- interstitial Ir in amorphous BN with sp²-hybridized bonding, charge state -1, ground-state site in each structural model, averaged over models: r²SCAN (remark: this method missed its lab check; the glass is a bond-switching model) distance between Ir and the closest atom 1.98 Å